Computed values

- trigonal MgCdZn2O4 (P3m1): PBE+D2 calculated largest eigenvalue gap in the neighborhood of the Fermi level 0.484 eV, calculated energy gap between occupied and unoccupied states 0.484 eV
- trigonal Si2CGe (P3m1), neutral H interstitial (H_i), 32-atom cell, μi = μi(pure element): RPBE (remark: doubtful: it includes the strain energy of another functional's geometry) energy of formation 0.8 eV
- C40 NbSi2 (P6422), (0001) surface plane, thickness t = 4.4 Å: DFT (r2SCAN) WF 4.3 eV [experiment: NbSi2 (P6222): work function = 4.2 eV]
- Cd4I3Br3Cl2, two-dimensional structure: PBE0@PBE (remark: doubtful) electron affinity 3.1 eV
- MoS2, two-dimensional structure: DFT (r2SCAN) ionisation energy 6.1 eV
- monoclinic Mg2ClBr3 (P2/m): PBE+D3 (remark: doubtful) reciprocal of the direction-averaged inverse hole effective mass 1.085 m_e
- orthorhombic SiGe (Pmma), (1 0 0) surface plane, 3.9 Å film with H-terminated surfaces: DFT (PBEsol) electron affinity 2.9 eV
- trigonal HgZnSe2 (P3m1), (11-20) surface plane, thickness t = 6.2 Å: DFT (PBE) (remark: doubtful: it includes the strain energy of another functional's geometry) γ_surf 0.1 J/m2
- CsKH2F4 (I422), (100) surface, 8.9 Å film: HSE06@PBE (remark: doubtful: the cells may differ in a second way, such as a distortion that only some of them made, so their differences needn't come from the stated change) calculated minimum direct band gap 8.503 eV
- rutile VO2, (0 0 1) surface plane, thickness t = 6.8 Å: DFT (LDA) mean nearest-neighbour (NN) spacing 1.817 angstrom, distance between the top and bottom atomic planes of the slab 5.453 angstrom, closest atom–atom distance 1.753 angstrom
- monoclinic TiIr3O8 (P2/m): DFT (PBE) DOS within ~0.4 eV of EF 0.426 states/eV per atom
- monoclinic Zr2NiZnAl2 (C2/m), (0 1 0) surface plane, thickness t = 5.7 Å: DFT (PBEsol) WF 4.2 eV
- rock-salt HfN (Fm-3m), (1 1 0) surface plane, thickness t = 7.9 Å: MACE-MPA-0 (machine-learned potential) γ_surf 2.4 J/m2
- orthorhombic PtPd3Si2Ge2 (Cmc21): LAK DOS within ~0.4 eV of EF 0.256 states/eV per atom
- tetragonal CdIn2Se4 (I-42m): MACE-MPA-0 (machine-learned potential) cell volume per atom 31 A^3/atom
- L12 Ni3Fe, neutral H interstitial (H_i), 32-atom supercell, Ni-rich conditions: DFT (PBEsol) energy of formation -0.1 eV
- orthorhombic CuSn4 (Ccce), (1 1 0) surface plane, thickness t = 5.5 Å: DFT (PBEsol) WF 4.3 eV
- monoclinic HfTiMoN3 (Pm): DFT (r2SCAN) cell volume per atom 11 A^3/atom
- monoclinic Sc2TiSiO7 (Cm): DFT (PBE) (remark: doubtful) reciprocal of the direction-averaged inverse hole effective mass 4.640 m_e
- romarchite (SnO): DFT (LDA) DOS within ~0.4 eV of EF 0.034 states/eV per atom
- Pt2S3Te, two-dimensional structure: DFT (PBE) (remark: doubtful) ionisation energy 5.0 eV
- monoclinic Cd3ZnSSe3 (Cm), (0 1 0) surface plane, thickness t = 10.4 Å: hybrid DFT (HSE06) calculated minimum direct band gap 2.552 eV
- hexagonal TbYGa4 (P6/mmm): DFT (r2SCAN) largest single-site spin moment (m_max) 6.020 μB
- chalcopyrite ZnSiP2 (I-42d), (1 1 0) surface plane, thickness t = 9.6 Å: DFT (PBE) γ_surf 0.8 J/m2
- TiSiO4 (Pnc2), neutral Ti vacancy, 24-atom cell, from the pure elements: WC energy of formation 14.8 eV
- CsCl-type YCu, neutral antisite Cu on the Y sublattice (Cu_Y), 32-atom supercell, Y-rich conditions: DFT (PBE) (remark: doubtful: it includes the strain energy of another functional's geometry) energy of formation 1.9 eV
- orthorhombic TaNb4N5 (Amm2), Cl substituting for N (Cl_N) (site 5 of 5), 20% Cl substitution: DFT (PBEsol) DOS within ~0.4 eV of EF 0.312 states/eV per atom
- Pd2PtCo3O6 (C2/m), (100) surface, 14.7 Å film: DFT (r2SCAN) calculated electronic band gap 0.0 eV
- Cd4HgTe5 (Imm2): DFT (r2SCAN) (remark: doubtful: it includes the strain energy of another functional's geometry) ΔHf -0.5 eV atom⁻¹
- cubic AlPb3 (Pm-3m): LAK (remark: doubtful) DOS within ~0.4 eV of EF 0.565 states/eV per atom
- hexagonal WAl5 (P6322), neutral vacancy on the Al sublattice (V_Al) (site 2 of 3), 36-atom supercell, Al-rich conditions: PET-OMAD-S (machine-learned potential) energy of formation 1.6 eV
- hexagonal MnBi (P63/mmc), (10-10) surface plane, thickness t = 3.7 Å: DFT (PBEsol) WF 4.1 eV